{"compound": "Ga₂Al₂GeO₈", "space_group": "C2/m", "method": "DFT (PBEsol)", "lattice parameter a [Å]": 11.93, "cell parameter along the b axis [Å]": 2.955, "unit-cell edge length c [Å]": 9.296, "ρ [g/cm^3]": 4.873, "mean NN distance [Å]": 1.847, "∠(a, c) of the conventional cell [degrees]": 124.9}
{"compound": "L12 Ni₃Mn", "space_group": "Pm3̄m", "method": "DFT (PBEsol)", "lattice parameter a [Å]": 3.504, "ρ [g/cm^3]": 8.920, "mean NN distance [Å]": 2.477, "closest atom–atom distance [Å]": 2.477, "measured": "a = 3.58 Å (cP4)"}
{"compound": "MgZn₅O₆", "space_group": "P3m1", "system": "N dopant on an O site (site 5 of 6), x_N = 5.56%", "method": "DFT (PBEsol)", "lattice parameter a [Å]": 3.238, "unit-cell edge length c [Å]": 15.65, "average distance from the dopant site to its 4 nearest neighbors [Å]": 1.928, "atomic volume change ΔΩ/Ω0 [%]": -0.114}
{"compound": "CdSiCS", "space_group": "P3m1", "method": "DFT (PBEsol)", "lattice parameter a [Å]": 3.333, "unit-cell edge length c [Å]": 6.425, "ρ [g/cm^3]": 4.959, "mean NN distance [Å]": 2.083, "closest atom–atom distance [Å]": 1.979}
{"compound": "bcc tantalum metal", "system": "Zr substitutional, 1 out of 32", "method": "DFT (PBE)", "lattice parameter a [Å]": 3.327, "average distance from the dopant site to its 8 nearest neighbors [Å]": 2.926, "atomic volume change ΔΩ/Ω0 [%]": 0.618}
{"compound": "In₂NP", "space_group": "P3m1", "method": "DFT (PBE)", "lattice parameter a [Å]": 3.879, "unit-cell edge length c [Å]": 6.444, "ρ [g/cm^3]": 5.432, "mean NN distance [Å]": 2.296, "closest atom–atom distance [Å]": 2.192}
{"compound": "InGaAl₂O₆", "space_group": "Cm", "method": "DFT (PBE)", "lattice parameter a [Å]": 12.49, "cell parameter along the b axis [Å]": 3.095, "unit-cell edge length c [Å]": 5.948}
{"compound": "Cs2MgSbI", "space_group": "Cc", "method": "DFT-LDA", "lattice parameter a [Å]": 10.68, "cell parameter along the b axis [Å]": 15.32, "unit-cell edge length c [Å]": 7.185, "ρ [g/cm^3]": 4.111, "mean NN distance [Å]": 3.178, "average distance from Sb to its 2 nearest neighbors [Å]": 2.708}
{"compound": "GaAs", "space_group": "I-4m2", "system": "under -2% of biaxial strain in the (001) plane", "method": "DFT (PBE)", "lattice parameter a [Å]": 3.997, "unit-cell edge length c [Å]": 5.868}
{"compound": "WMoSe₃Te", "space_group": "P3m1", "system": "Fe dopant on a Mo site (next to 6 Se), 1 out of 6", "method": "rev-vdW-DF2", "lattice parameter a [Å]": 3.362, "unit-cell edge length c [Å]": 26.48, "average distance from the dopant site to its 6 nearest neighbors [Å]": 2.451, "atomic volume change ΔΩ/Ω0 [%]": -0.371}
{"compound": "HfZrTi₂O₈", "space_group": "Pm", "method": "r2SCAN meta-GGA", "lattice parameter a [Å]": 6.198, "cell parameter along the b axis [Å]": 3.862, "unit-cell edge length c [Å]": 9.342}
{"compound": "Hf₃TiSi₂C₆", "space_group": "P31m", "system": "Al dopant on a Si site, 1 out of 6", "method": "DFT-LDA", "lattice parameter a [Å]": 6.172, "unit-cell edge length c [Å]": 4.611, "average distance from the dopant site to its 4 nearest neighbors [Å]": 2.147, "atomic volume change ΔΩ/Ω0 [%]": -0.421}
{"compound": "Pt₂GeSi", "space_group": "P2₁/m", "method": "DFT (PBEsol)", "lattice parameter a [Å]": 5.650, "cell parameter along the b axis [Å]": 3.640, "unit-cell edge length c [Å]": 6.031, "ρ [g/cm^3]": 13.14, "mean NN distance [Å]": 2.439, "∠(a, c) of the conventional cell [degrees]": 90.32}
{"compound": "Cd5ZnTe6", "space_group": "P3m1", "method": "DFT-LDA", "lattice parameter a [Å]": 4.480, "unit-cell edge length c [Å]": 22.17}
{"compound": "arsenic tritelluride (As₂Te₃)", "space_group": "C2/m", "method": "PBE+D3(BJ)", "lattice parameter a [Å]": 14.16, "cell parameter along the b axis [Å]": 4.027, "unit-cell edge length c [Å]": 9.741, "measured": "a = 14.4 Å (300 K, on the paper's own axes)"}
{"compound": "W₃MoTe₈", "space_group": "Pm", "system": "Sb dopant on a Te site (site 8 of 8), 1 out of 16", "method": "PBE+D3(BJ)", "lattice parameter a [Å]": 6.319, "cell parameter along the b axis [Å]": 3.488, "unit-cell edge length c [Å]": 13.31, "average distance from the dopant site to its 3 nearest neighbors [Å]": 2.801, "atomic volume change ΔΩ/Ω0 [%]": -1.101}
{"compound": "thorianite (thoria)", "system": "N dopant on an O site, 1 out of 16", "method": "r2SCAN meta-GGA", "lattice parameter a [Å]": 5.611, "average distance from the dopant site to its 4 nearest neighbors [Å]": 2.435, "atomic volume change ΔΩ/Ω0 [%]": 0.478}
{"compound": "calcium zirconium sulfide (CaZrS₃)", "space_group": "Pnma", "method": "DFT (PBEsol)", "lattice parameter a [Å]": 8.162, "cell parameter along the b axis [Å]": 3.698, "unit-cell edge length c [Å]": 13.87, "ρ [g/cm^3]": 3.609, "mean NN distance [Å]": 2.571, "closest atom–atom distance [Å]": 2.477}
{"compound": "TiTaC₂", "space_group": "R3̄m", "system": "W dopant on a Ti site, 1 out of 7", "method": "DFT (PBEsol)", "lattice parameter a [Å]": 3.097, "unit-cell edge length c [Å]": 15.12, "average distance from the dopant site to its 6 nearest neighbors [Å]": 2.175, "atomic volume change ΔΩ/Ω0 [%]": 0.085}
{"compound": "IrPtO4", "space_group": "Cmmm", "system": "Cl substituting for O (next to 1 Ir and 2 Pt), 1 in 16", "method": "DFT (PBEsol)", "lattice parameter a [Å]": 6.336, "cell parameter along the b axis [Å]": 6.598, "unit-cell edge length c [Å]": 3.226, "average distance from the dopant site to its 3 nearest neighbors [Å]": 2.161, "atomic volume change ΔΩ/Ω0 [%]": 4.387}
{"compound": "Y₂C₂IBr", "system": "two-dimensional (2D) nanosheet", "method": "DFT (PBE)", "lattice parameter a [Å]": 3.845, "cell parameter along the b axis [Å]": 7.164, "thickness between the outermost atoms [Å]": 6.808}
{"compound": "bismuth(III) sulfide (Bi₂S₃)", "system": "Sb dopant on a S site (3-fold site) in a sheet, 1 out of 18", "method": "r2SCAN meta-GGA", "lattice parameter a [Å]": 4.025, "cell parameter along the b axis [Å]": 10.61, "thickness between the outermost atoms [Å]": 5.436, "average distance from the dopant site to its 3 nearest neighbors [Å]": 3.109, "relative change in area per atom [%]": 13.89}
{"compound": "Al₃InP₂Sb₂", "space_group": "P1", "method": "DFT (PBE)", "lattice parameter a [Å]": 4.224, "cell parameter along the b axis [Å]": 7.296, "unit-cell edge length c [Å]": 7.302}
{"compound": "δ2-molybdenum mononitride", "method": "DFT-LDA", "lattice parameter a [Å]": 2.882, "unit-cell edge length c [Å]": 5.413, "ρ [g/cm^3]": 9.379, "mean NN distance [Å]": 2.145, "closest atom–atom distance [Å]": 2.145, "measured": "MoN (hexagonal): density = 9.18 g/cm³ (theoretical (full) density)"}
{"compound": "NbSiAs", "space_group": "P4/nmm", "system": "Pb dopant on an As site, 1 out of 8", "method": "r2SCAN meta-GGA", "lattice parameter a [Å]": 3.525, "unit-cell edge length c [Å]": 8.002, "average distance from the dopant site to its 9 nearest neighbors [Å]": 2.934, "atomic volume change ΔΩ/Ω0 [%]": 2.303}
{"compound": "AlB₄N₄P", "space_group": "R3m", "method": "DFT (PBE)", "lattice parameter a [Å]": 2.823, "unit-cell edge length c [Å]": 34.86}
{"compound": "KTiPBr2", "space_group": "P-6m2", "system": "Sn substituting for P, 1 in 7", "method": "r2SCAN meta-GGA", "lattice parameter a [Å]": 4.271, "unit-cell edge length c [Å]": 9.243, "average distance from the dopant site to its 3 nearest neighbors [Å]": 2.840, "atomic volume change ΔΩ/Ω0 [%]": 2.536}
{"compound": "AgLi", "space_group": "R-3m", "method": "DFT (PBEsol)", "lattice parameter a [Å]": 4.394, "unit-cell edge length c [Å]": 5.387, "ρ [g/cm^3]": 6.351, "mean NN distance [Å]": 2.691, "average distance from Li to its 8 nearest neighbors [Å]": 2.692, "measured": "AgLi (CsCl type, Pm-3m): density = 5.99 g/cm³"}
{"compound": "In₅P₃Sb₂", "space_group": "R3m", "method": "DFT (PBEsol)", "lattice parameter a [Å]": 4.333, "unit-cell edge length c [Å]": 53.31}
{"compound": "Ti4Al2CN", "space_group": "P-3m1", "method": "DFT (PBE)", "lattice parameter a [Å]": 3.034, "unit-cell edge length c [Å]": 13.66}
{"compound": "TiVSi₂", "space_group": "Pmm2", "method": "DFT (PBEsol)", "lattice parameter a [Å]": 2.795, "cell parameter along the b axis [Å]": 4.039, "unit-cell edge length c [Å]": 4.840, "ρ [g/cm^3]": 4.710, "mean NN distance [Å]": 2.572, "average distance from Si to its 12 nearest neighbors [Å]": 2.690}
{"compound": "tetragonal thallium indium diselenide", "system": "Zn dopant on a Tl site, x_Zn = 12.5%", "method": "DFT (PBEsol)", "lattice parameter a [Å]": 8.008, "unit-cell edge length c [Å]": 6.830, "average distance from the dopant site to its 10 nearest neighbors [Å]": 3.360, "atomic volume change ΔΩ/Ω0 [%]": 0.708}